First-principles data

Crystal  Symmetry  System  Functional  Remark  Formation energy [eV]
2H-SiC  P63mc  neutral Si vacancy, 48-atom cell, Si-rich  SevenNet-l3i5 (machine-learned potential)  -  6.50
ordered In₂S₂.₅Se₀.₅  C2, monoclinic  neutral Se_S center (site 1 of 3), 40-atom supercell, referenced to the pure elements  DFT (PBEsol)  doubtful: it includes the strain energy of another functional's geometry  0.20